Computed values

Crystal  Case  Functional  Remark  Adsorption energy for molecular (undissociated) adsorption, negative if favourable [eV]
bare (110) face of tungsten  TaCl5 adsorbed, 1.13 nm² cell  RPBE//r²SCAN+rVV10  not checked against measurements  -2.05
amorphous SiO2 with 4.1 OH per nm²  tricarbonyl(trimethylenemethane)ruthenium adsorbed on a full inhibitor layer of butyltrihydroxysilane (bound by Si(nBu)(OH)3 + H* → SiC4H11O2* + H2O; 2.8 per nm²), 1.45 nm² cell  optB88-vdW//r²SCAN+rVV10  not checked against measurements; one patch of a glass that a learned potential made; the slab has a lower form  -0.91
amorphous Si3N4 with 4.3 NH2 and 4.3 NH per 100 Å² of surface  RuO4 adsorbed on a full inhibitor layer of hexafluoroacetylacetone (enol) (bound by Hhfac + NH2* → C5HO2F6* + NH3; 1.7 per nm²), less one molecule per cell,, 1.16 nm² cell  HSE06-D3(BJ)//r²SCAN+rVV10  not checked against measurements; one patch of a glass that a learned potential made; the slab has a lower form  -0.65
bare (111) face of copper  tetrakis(tert-butoxo)hafnium adsorbed on a full inhibitor layer of pyridine (bound by pyridine → C5H4N* + ½ H2; 4.7 per nm²), 1.48 nm² cell  rev-vdW-DF2//r²SCAN+rVV10  not checked against measurements  -0.73